DFT results

| Crystal | Space group | Functional | Result |
|---|---|---|---|
| Cl8K2PbPu | P2/m | r²SCAN+U | mean Bader charge (K) 0.87 e; mean Bader charge (Pb) 1.37 e; mean Bader charge (Pu) 2.31 e; mean Bader charge (Cl) -0.68 e |
| GeO4Sr2 | I4/mmm | DFT-r2SCAN | mean Bader charge (Sr) 1.59 e; mean Bader charge (Ge) 2.50 e; mean Bader charge (O) -1.42 e |
| AlRu6Ti5 | Immm | DFT-r2SCAN | mean Bader charge (Ti) 1.46 e; mean Bader charge (Ru) -1.52 e; mean Bader charge (Al) 1.82 e |
| CaNiZn2 | Cmcm | DFT-r2SCAN | mean Bader charge (Ca) 1.36 e; mean Bader charge (Ni) -0.76 e; mean Bader charge (Zn) -0.30 e |
| Ti2SbSe6 | C2/m | r²SCAN+rVV10 | mean Bader charge (Ti) 1.72 e; mean Bader charge (Sb) 1.17 e; mean Bader charge (Se) -0.77 e |
| Cl6EuK2Li | Fm-3m | r²SCAN+rVV10 | mean Bader charge (K) 0.90 e; mean Bader charge (Li) 0.91 e; mean Bader charge (Eu) 1.98 e; mean Bader charge (Cl) -0.78 e |
| Br4FeLiRb | I-4 | r²SCAN+U+rVV10 | mean Bader charge (Rb) 0.86 e; mean Bader charge (Li) 0.89 e; mean Bader charge (Fe) 1.21 e; mean Bader charge (Br) -0.74 e |
| Mo3Ti5 | Pmm2 | DFT-r2SCAN | mean Bader charge (Ti) 0.67 e; mean Bader charge (Mo) -1.11 e |
| Ba2PaPdS5 | Cmc21 | r²SCAN+rVV10 | mean Bader charge (Ba) 1.47 e; mean Bader charge (Pd) 0.12 e; mean Bader charge (Pa) 2.27 e; mean Bader charge (S) -1.07 e |
| AlAsBa2Pd6 | R-3m | DFT-r2SCAN | mean Bader charge (Ba) 1.34 e; mean Bader charge (Pd) -0.70 e; mean Bader charge (Al) 1.81 e; mean Bader charge (As) -0.28 e |
| Pd9Sb2Sr | I41/amd | DFT-r2SCAN | mean Bader charge (Sr) 1.48 e; mean Bader charge (Pd) -0.30 e; mean Bader charge (Sb) 0.62 e |
| Sc2Te4Y | Cmcm | r²SCAN+rVV10 | mean Bader charge (Y) 1.84 e; mean Bader charge (Sc) 1.62 e; mean Bader charge (Te) -1.27 e |
| BiIn4Pd15 | P4/mmm | DFT-r2SCAN | mean Bader charge (Pd) -0.27 e; mean Bader charge (In) 0.85 e; mean Bader charge (Bi) 0.72 e |
| Pd2ZrGe | Cmcm | DFT-r2SCAN | mean Bader charge (Pd) -0.78 e; mean Bader charge (Zr) 1.73 e; mean Bader charge (Ge) -0.18 e |
| AuS2Ti | P63/mmc | DFT-r2SCAN | mean Bader charge (Au) 0.18 e; mean Bader charge (Ti) 1.66 e; mean Bader charge (S) -0.92 e |
| F6K2Rh | P-3m1 | DFT-r2SCAN | mean Bader charge (K) 0.92 e; mean Bader charge (Rh) 2.00 e; mean Bader charge (F) -0.64 e |
| BeNaO4V | I-4 | DFT-r2SCAN | mean Bader charge (Na) 0.90 e; mean Bader charge (Be) 1.76 e; mean Bader charge (V) 2.30 e; mean Bader charge (O) -1.24 e |
| CuIn3K2Se6 | C2/c | r²SCAN+rVV10 | mean Bader charge (K) 0.83 e; mean Bader charge (Cu) 0.41 e; mean Bader charge (In) 1.12 e; mean Bader charge (Se) -0.90 e |
| Bi2In6Sn | Amm2 | r²SCAN+rVV10 | mean Bader charge (In) 0.18 e; mean Bader charge (Sn) -0.31 e; mean Bader charge (Bi) -0.38 e |
| Ga-1212 (Cu2GaO7PrSr2) | - | r²SCAN+U | mean Bader charge (Sr) 1.61 e; mean Bader charge (Pr) 2.20 e; mean Bader charge (Cu) 1.10 e; mean Bader charge (Ga) 1.85 e; mean Bader charge (O) -1.35 e |
| Be13Eu | Fm-3c | DFT-r2SCAN | mean Bader charge (Eu) 1.25 e; mean Bader charge (Be) -0.10 e |
| Ga4Si2Y3 | C2/m | DFT-r2SCAN | mean Bader charge (Y) 1.60 e; mean Bader charge (Ga) -0.72 e; mean Bader charge (Si) -0.97 e |
| Au2Ce3Sb3 | P63/mmc | r²SCAN+rVV10 | mean Bader charge (Ce) 1.57 e; mean Bader charge (Au) -0.93 e; mean Bader charge (Sb) -0.94 e |
| BaTiO3 | C2/c | DFT-r2SCAN | mean Bader charge (Ba) 1.62 e; mean Bader charge (Ti) 2.20 e; mean Bader charge (O) -1.27 e |
| Y2ScRuGa3Ge2 | Amm2 | DFT-r2SCAN | mean Bader charge (Y) 1.63 e; mean Bader charge (Sc) 1.54 e; mean Bader charge (Ru) -1.33 e; mean Bader charge (Ga) -0.11 e; mean Bader charge (Ge) -1.56 e |
| AcBiO6Ti | P-31c | DFT-r2SCAN | mean Bader charge (Bi) 2.61 e; mean Bader charge (Ac) 2.42 e; mean Bader charge (Ti) 2.35 e; mean Bader charge (O) -1.23 e |
| LaPd10Sr | Pmmm | DFT-r2SCAN | mean Bader charge (Sr) 1.44 e; mean Bader charge (La) 1.71 e; mean Bader charge (Pd) -0.32 e |
| UO2(SeO3) | P21/m | r²SCAN+rVV10 | mean Bader charge (U) 3.09 e; mean Bader charge (Se) 2.16 e; mean Bader charge (O) -1.05 e |
| CuHf4Zn | P4/mmm | DFT-r2SCAN | mean Bader charge (Cu) -1.26 e; mean Bader charge (Zn) -1.14 e |
| Mg2O3Zn | P-3m1 | DFT-r2SCAN | mean Bader charge (Mg) 1.75 e; mean Bader charge (Zn) 1.32 e; mean Bader charge (O) -1.60 e |
| InY7 | Fm-3m | DFT-r2SCAN | mean Bader charge (In) -2.29 e |
| ordered MgIn1.5Ga0.5 | Pmm2 | DFT-r2SCAN | mean Bader charge (Mg) 1.44 e; mean Bader charge (In) -0.63 e; mean Bader charge (Ga) -1.00 e |